Simulation summary

Task: estimate the HSEsol result for KAlPoTe [I212121].
Answer: theoretical least direct gap 2.30 eV and density 4.55 g/cm³